First-principles data

- Si2CSn (space group Pmm2), at 3 GPa: v2-sregTM (remark: doubtful: the average over energy may be far from the value at the Fermi level itself, and can even change the other way) density of states within about 0.2 eV of the Fermi level 0.397 states/eV per atom
- C$_3$H$_5$N$_9$ (space group P$\bar{1}$), under biaxial strain of +3% in the (001) plane: r2SCAN+D3(BJ) (remark: doubtful: the cell isn't fully relaxed) electron effective mass 2.42 electron masses
- Ni3 Pt1 Ta8 (space group I4/m): PBEsol calculated band gap 0.00 eV
- C4 Cl6 Ge2 O4 Ru1 (space group P2$_1$/c), external pressure of 1 GPa: optPBE-vdW calculated band gap 3.16 eV